DFT results

Sr2Ge2Se5 [P21/c] by r²SCAN+rVV10 → average Sr Bader charge 1.54 e, average Ge Bader charge 0.79 e, average Se Bader charge -0.93 e
CrFe₂Pd₆ [No. 69] by r2SCAN → magnetic moment per atom 0.50 μB/atom
AuSbSe [Cm] by r²SCAN+rVV10 (remark: metallic, and in good metals electrons carry most of the heat) → Pugh's ductility index (B/G) 1.92, longitudinal sound velocity v_L 2.71 km s⁻¹, transverse wave speed c_T 1.50 km s⁻¹, average sound velocity 1.68 km s⁻¹, θ_Debye 172 K, κ_ph,min 0.38 W m⁻¹ K⁻¹
TiTaNiPt [No. 99] by r2SCAN → optical absorption per unit volume of a small spherical particle in water between 400 and 700 nm 11 μm²/μm³, optical absorption per unit volume of a small spherical particle in water between 700 and 1350 nm 4.5 μm²/μm³
C11H9Cl2N3O [P-1] by r²SCAN+rVV10 shifted to the HSE06 gap → static index of refraction (electronic only) 1.77, high-frequency dielectric constant 3.12, index of refraction at 589 nm 1.81, birefringence Δn at long wavelengths 0.151, refractive-index anisotropy at 589 nm 0.167, V-number 24
Mg₂MoNi₉ [No. 160] by r2SCAN → intraband plasma frequency 2.68 eV, Fermi-surface rms average of v_F 2.24 ×10⁵ m/s, ρ_0λ product 18.9 ×10⁻¹⁶ Ω m², lowest plasma frequency ω_p 2.04 eV, Drude plasma energy (maximum over directions) 2.94 eV, ρ × λ (best axis) 16.3 ×10⁻¹⁶ Ω m²
CeRuSi [No. 129] by r2SCAN → bulk modulus K 80 GPa
CuVTe₂ [No. 11] by r2SCAN → intraband plasma frequency 0.81 eV, Fermi-surface rms average of v_F 2.09 ×10⁵ m/s, ρ_0λ product 206 ×10⁻¹⁶ Ω m², lowest plasma frequency ω_p 0.64 eV, Drude plasma energy (maximum over directions) 0.95 eV, ρ × λ (best axis) 160 ×10⁻¹⁶ Ω m²
Y₅RuGe₂ [No. 62] by r2SCAN → average Y Bader charge 1.44 e, average Ru Bader charge -2.74 e, average Ge Bader charge -2.23 e
BaMg₂MnH₈ [No. 131] by r2SCAN → magnetic moment per atom 0.00 μB/atom
Rb₂Mn(SO₄)F₃ [No. 14] by HSE06 → size of the largest magnetic moment inside any manganese atomic sphere 3.27 μB
LuAsP4 [P21/m] by r2SCAN → per-atom electron population of the occupied As(4p) states 3.5, centre of gravity of the occupied As 4p states with respect to the top of the valence band -2.86 eV, per-atom electron population of the occupied P(3p) states 3.5, centre of gravity of the occupied P 3p states with respect to the top of the valence band -3.76 eV